compound	space group	system	theory	remark	result
Cr2V3O12	Pbcn, No. 60	(001) surface	PET-MAD, on structures that it relaxed and DFT didn't	on (001), next to O	dissociative adsorption barrier of gas-phase H2 (MLIP, on MLIP-relaxed structures) 1.538 eV; H2 dissociation barrier from the adsorbed state, with energies and relaxed structures from a machine-learned interatomic potential 1.59 eV; transition-state energy for H2 dissociation (MLIP energies and geometries) 1.54 eV; H2 dissociation final-state energy E_FS (adjacent fragments, ML potential energies and geometries) 0.18 eV
HfNbC2	R-3m	(10-14) surface	PET-MAD, on structures that it relaxed and DFT didn't	on (10−14), next to C and Hf	dissociative adsorption barrier of gas-phase H2 (MLIP, on MLIP-relaxed structures) 0.62 eV; transition-state energy for H2 dissociation (MLIP energies and geometries) 0.62 eV; H2 dissociation final-state energy E_FS (adjacent fragments, ML potential energies and geometries) 0.39 eV
CeTc4P2	Cmmm, No. 65	(010) surface	PET-MAD, on structures that it relaxed and DFT didn't	on (010), next to Ce and P	dissociative adsorption barrier of gas-phase H2 (MLIP, on MLIP-relaxed structures) 0.641 eV; transition-state energy for H2 dissociation (MLIP energies and geometries) 0.64 eV; H2 dissociation final-state energy E_FS (adjacent fragments, ML potential energies and geometries) 0.46 eV
Pt2AuIn4	R-3m, No. 166	(0001) surface	PET-MAD, on structures that it relaxed and DFT didn't	on (0001), next to In and Pt	dissociative adsorption barrier of gas-phase H2 (MLIP, on MLIP-relaxed structures) 0.733 eV; transition-state energy for H2 dissociation (MLIP energies and geometries) 0.73 eV; H2 dissociation final-state energy E_FS (adjacent fragments, ML potential energies and geometries) 0.04 eV
stannite Cu2HgSnSe4	I-42m, No. 121	(001) surface	PET-MAD, on structures that it relaxed and DFT didn't	on (001), next to Cu and Se	dissociative adsorption barrier of gas-phase H2 (MLIP, on MLIP-relaxed structures) 1.54 eV; transition-state energy for H2 dissociation (MLIP energies and geometries) 1.54 eV; H2 dissociation final-state energy E_FS (adjacent fragments, ML potential energies and geometries) 1.44 eV
perovskite YTiO3	Pnma, No. 62	(100) surface	PET-MAD, on structures that it relaxed and DFT didn't	on (100)	dissociative adsorption barrier of gas-phase H2 (MLIP, on MLIP-relaxed structures) 0.00 eV
Pt3In2	P6_3/mmc, No. 194	(0001) surface	PET-MAD, on structures that it relaxed and DFT didn't	on (0001), next to Pt	dissociative adsorption barrier of gas-phase H2 (MLIP, on MLIP-relaxed structures) 0.20 eV; transition-state energy for H2 dissociation (MLIP energies and geometries) 0.20 eV; H2 dissociation final-state energy E_FS (adjacent fragments, ML potential energies and geometries) -0.53 eV
Mg4Ag5In	R-3m, No. 166	(10-110) surface	PET-MAD, on structures that it relaxed and DFT didn't	on (1 0 −1 10), next to Ag and Mg	dissociative adsorption barrier of gas-phase H2 (MLIP, on MLIP-relaxed structures) 0.54 eV; H2 dissociation barrier from the adsorbed state, with energies and relaxed structures from a machine-learned interatomic potential 0.59 eV; transition-state energy for H2 dissociation (MLIP energies and geometries) 0.54 eV